First-principles data

## cubic InAl3P4 (space group P-43m), substitutional Mn impurity at the In site (Mn_In), atomically ordered alloy
DD-RSH-CAM results
d_min(Mn–P), q = +1: 2.46 angstrom
magnitude of the Mn displacement from its lattice site for defect charge +1: 0.02 angstrom
d_min(Mn–P), q = 0: 2.48 angstrom
magnitude of the Mn displacement from its lattice site for defect charge 0: 0.00 angstrom
d_min(Mn–P), q = -1: 2.49 angstrom
magnitude of the Mn displacement from its lattice site for defect charge -1: 0.00 angstrom

## monoclinic hafnium oxide, interstitial H neighboring a vacancy on the O sublattice (H_i–V_O), O sublattice position coordinated by 3 Hf atoms, mean separation 2.08 Å, total spin magnetization 0 μB (charge state +3), 1 μB (charge state +2)
HISS results
remark: one charge is never the lowest (negative U); the pair isn't bound at some charges; such barriers missed their lab check, and real ones can be far lower
Marcus barrier for electron capture in charge state +3: 0.22 eV